DFT results

Within DFT (r2SCAN), the Mn-Si pair (Mn_Ga–Si_Ga) in GaN (charge +1, Cs symmetry, local vibrational mode: the 4th highest of 8, mainly a stretch of N-Si) (remark: may lie within the host's longitudinal optical band) is found to have a mode kinetic energy fraction on N at 1.79 Å from the defect's Si of 0.58, a fractional contribution of the defect's silicon atom to the kinetic energy of the mode of 0.14, a fractional contribution to the mode's kinetic energy from the larger contributor of 2 nitrogen atoms 1.78 Å from the defect's silicon of 0.05 and a fractional contribution to the mode's kinetic energy from the smaller contributor of 2 nitrogen atoms 1.78 Å from the defect's silicon of 0.05.
Within DFT (r2SCAN), the Bi-P pair (Bi_Ge–P_Ge) in Ge (at the measured lattice, charge 0, C3v symmetry, local vibrational mode: the only one, 2-fold degenerate) is found to have a fractional contribution of the defect's phosphorus atom to the kinetic energy of the mode of 0.76, a squared amplitude of the normalized mass-weighted eigenvector on a Ge atom 2.35 Å from the defect P, largest of 3 such values of 0.07, a squared amplitude of the normalized mass-weighted eigenvector on a Ge atom 2.35 Å from the defect P, 2nd largest of 3 such values of 0.07 and a squared amplitude of the normalised mass-weighted eigenvector on a Ge atom 2.35 Å from the defect P, 3rd largest of 3 such values of 0.07.